Ag2Ga6Al [P-6m2] by r2SCAN -> states at the Fermi level per eV per atom of its element (Ag 4d) 0.057, states at the Fermi level per eV per atom of its element (Ga 4s) 0.12, states at the Fermi level per eV per atom of its element (Ga 4p) 0.29, states at the Fermi level per eV per atom of its element (Al 3p) 0.24
PdPt3Ge2 [Pmc2_1] by r2SCAN -> states at the Fermi level per eV per atom of its element (Pd 4d) 0.11, states at the Fermi level per eV per atom of its element (Pt 5d) 0.12, states at the Fermi level per eV per atom of its element (Ge 4s) 0.042, states at the Fermi level per eV per atom of its element (Ge 4p) 0.17
ScMgGe2 [P4/mmm] by r2SCAN -> states at the Fermi level per eV per atom of its element (Sc 3d) 0.75, states at the Fermi level per eV per atom of its element (Ge 4s) 0.065, states at the Fermi level per eV per atom of its element (Ge 4p) 0.42
HfNi9Ga2 [P4/mmm] by r2SCAN -> states at the Fermi level per eV per atom of its element (Hf 5d) 0.16, states at the Fermi level per eV per atom of its element (Ni 3d) 0.70, states at the Fermi level per eV per atom of its element (Ga 4s) 0.029, states at the Fermi level per eV per atom of its element (Ga 4p) 0.10
Sr8Mg2Ag [C2/m] by r2SCAN -> states at the Fermi level per eV per atom of its element (Sr 4d) 1.22, states at the Fermi level per eV per atom of its element (Ag 4d) 0.029
Au3Ge [Pmm2] by r2SCAN -> states at the Fermi level per eV per atom of its element (Au 5d) 0.10, states at the Fermi level per eV per atom of its element (Ge 4s) 0.081, states at the Fermi level per eV per atom of its element (Ge 4p) 0.47
Zr2MoRu [P4/mmm] by r2SCAN -> states at the Fermi level per eV per atom of its element (Zr 4d) 0.48, states at the Fermi level per eV per atom of its element (Mo 4d) 1.21, states at the Fermi level per eV per atom of its element (Ru 4d) 0.46
Cu3HfTe4 [P-43m] by r²SCAN+rVV10 -> states at the Fermi level per eV per atom of its element (Cu 3d) 0.47, states at the Fermi level per eV per atom of its element (Hf 5d) 0.64, states at the Fermi level per eV per atom of its element (Te 5s) 0.008, states at the Fermi level per eV per atom of its element (Te 5p) 0.78
Sc6SiTe2 [Pnma] by r2SCAN -> states at the Fermi level per eV per atom of its element (Sc 3d) 0.77, states at the Fermi level per eV per atom of its element (Si 3p) 0.067, states at the Fermi level per eV per atom of its element (Te 5s) 0.004, states at the Fermi level per eV per atom of its element (Te 5p) 0.038
CaY2Pd3 [P4/mmm] by r2SCAN -> states at the Fermi level per eV per atom of its element (Ca 3d) 0.44, states at the Fermi level per eV per atom of its element (Y 4d) 0.70, states at the Fermi level per eV per atom of its element (Pd 4d) 0.14
Sc3SiC [Pm-3m] by r2SCAN -> states at the Fermi level per eV per atom of its element (Sc 3d) 0.72, states at the Fermi level per eV per atom of its element (Si 3p) 0.010, states at the Fermi level per eV per atom of its element (C 2p) 0.029
CaNi3ZnAl [P2/m] by r2SCAN -> states at the Fermi level per eV per atom of its element (Ca 3d) 0.28, states at the Fermi level per eV per atom of its element (Ni 3d) 0.57, states at the Fermi level per eV per atom of its element (Zn 3d) 0.014, states at the Fermi level per eV per atom of its element (Al 3p) 0.43
LaAuSb [P6_3/mmc] by r²SCAN+rVV10 -> states at the Fermi level per eV per atom of its element (La 5d) 0.046, states at the Fermi level per eV per atom of its element (La 4f) 0.013, states at the Fermi level per eV per atom of its element (Au 5d) 0.004, states at the Fermi level per eV per atom of its element (Sb 5s) 0.008, states at the Fermi level per eV per atom of its element (Sb 5p) 0.015
Tl2SrV3F12 [C2/m] by r²SCAN+U -> states at the Fermi level per eV per atom of its element (Tl 6s) 0.00, states at the Fermi level per eV per atom of its element (Tl 6p) 0.012, states at the Fermi level per eV per atom of its element (Sr 4d) 0.008, states at the Fermi level per eV per atom of its element (V 3d) 1.10, states at the Fermi level per eV per atom of its element (F 2p) 0.032
CrAu14Sn [Amm2] by r2SCAN -> states at the Fermi level per eV per atom of its element (Cr 3d) 0.52, states at the Fermi level per eV per atom of its element (Au 5d) 0.094, states at the Fermi level per eV per atom of its element (Sn 5s) 0.093, states at the Fermi level per eV per atom of its element (Sn 5p) 0.53
LiMnH3 [Pmmn] by r2SCAN -> states at the Fermi level per eV per atom of its element (Mn 3d) 0.67, states at the Fermi level per eV per atom of its element (H 1s) 0.014
La2NiCu3 [Pmm2] by r2SCAN -> states at the Fermi level per eV per atom of its element (La 5d) 1.15, states at the Fermi level per eV per atom of its element (La 4f) 0.11, states at the Fermi level per eV per atom of its element (Ni 3d) 0.44, states at the Fermi level per eV per atom of its element (Cu 3d) 0.087
BaCu2Zn9 [I4_1/amd] by r2SCAN -> states at the Fermi level per eV per atom of its element (Ba 5d) 0.88, states at the Fermi level per eV per atom of its element (Cu 3d) 0.068, states at the Fermi level per eV per atom of its element (Zn 3d) 0.006
Y2Mo2Ge2C [C2/m] by r2SCAN -> states at the Fermi level per eV per atom of its element (Y 4d) 0.21, states at the Fermi level per eV per atom of its element (Mo 4d) 0.51, states at the Fermi level per eV per atom of its element (Ge 4s) 0.009, states at the Fermi level per eV per atom of its element (Ge 4p) 0.074, states at the Fermi level per eV per atom of its element (C 2p) 0.054
HfZrTiNi2Pd2As4 [Pm] by r2SCAN -> states at the Fermi level per eV per atom of its element (Hf 5d) 0.21, states at the Fermi level per eV per atom of its element (Zr 4d) 0.24, states at the Fermi level per eV per atom of its element (Ti 3d) 0.42, states at the Fermi level per eV per atom of its element (Ni 3d) 0.18, states at the Fermi level per eV per atom of its element (Pd 4d) 0.078, states at the Fermi level per eV per atom of its element (As 4s) 0.005
Ni3Te2 [R32] by r2SCAN -> states at the Fermi level per eV per atom of its element (Ni 3d) 0.42, states at the Fermi level per eV per atom of its element (Te 5s) 0.027, states at the Fermi level per eV per atom of its element (Te 5p) 0.24
ZnNb6S8 [P-3] by r2SCAN -> states at the Fermi level per eV per atom of its element (Zn 3d) 0.001, states at the Fermi level per eV per atom of its element (Nb 4d) 0.58, states at the Fermi level per eV per atom of its element (S 3p) 0.12
AuGaTe4 [C2/m] by r²SCAN+rVV10 -> states at the Fermi level per eV per atom of its element (Au 5d) 0.093, states at the Fermi level per eV per atom of its element (Ga 4s) 0.033, states at the Fermi level per eV per atom of its element (Ga 4p) 0.069, states at the Fermi level per eV per atom of its element (Te 5s) 0.015, states at the Fermi level per eV per atom of its element (Te 5p) 0.43
Ag6Zn5In [Cmmm] by r2SCAN -> states at the Fermi level per eV per atom of its element (Ag 4d) 0.036, states at the Fermi level per eV per atom of its element (Zn 3d) 0.004, states at the Fermi level per eV per atom of its element (In 5s) 0.069, states at the Fermi level per eV per atom of its element (In 5p) 0.45
Sr2Rh9B6 [P6/mmm] by r2SCAN -> states at the Fermi level per eV per atom of its element (Sr 4d) 0.061, states at the Fermi level per eV per atom of its element (Rh 4d) 0.29, states at the Fermi level per eV per atom of its element (B 2p) 0.13
Fe3Ge [I4/mmm] by r2SCAN -> states at the Fermi level per eV per atom of its element (Fe 3d) 0.59, states at the Fermi level per eV per atom of its element (Ge 4s) 0.049, states at the Fermi level per eV per atom of its element (Ge 4p) 0.25
Ba3Cu2Zn [P4/mmm] by r2SCAN -> states at the Fermi level per eV per atom of its element (Ba 5d) 1.22, states at the Fermi level per eV per atom of its element (Cu 3d) 0.077, states at the Fermi level per eV per atom of its element (Zn 3d) 0.007
Ac2AgIn3 [Cm] by r2SCAN -> states at the Fermi level per eV per atom of its element (Ac 6d) 0.90, states at the Fermi level per eV per atom of its element (Ac 5f) 0.082, states at the Fermi level per eV per atom of its element (Ag 4d) 0.048, states at the Fermi level per eV per atom of its element (In 5s) 0.033, states at the Fermi level per eV per atom of its element (In 5p) 0.25
Nb3Al2 [P4/mbm] by r2SCAN -> states at the Fermi level per eV per atom of its element (Nb 4d) 0.52, states at the Fermi level per eV per atom of its element (Al 3p) 0.071
orthorhombic DyNiO3 by r²SCAN+U -> states at the Fermi level per eV per atom of its element (Dy 5d) 0.013, states at the Fermi level per eV per atom of its element (Ni 3d) 0.18, states at the Fermi level per eV per atom of its element (O 2p) 0.13
Y2Cu3Zn2 [C2/m] by r2SCAN -> states at the Fermi level per eV per atom of its element (Y 4d) 1.45, states at the Fermi level per eV per atom of its element (Cu 3d) 0.12, states at the Fermi level per eV per atom of its element (Zn 3d) 0.011
K2Ta3WO12 [R-3m] by r2SCAN -> states at the Fermi level per eV per atom of its element (Ta 5d) 0.027, states at the Fermi level per eV per atom of its element (W 5d) 0.016, states at the Fermi level per eV per atom of its element (O 2p) 0.55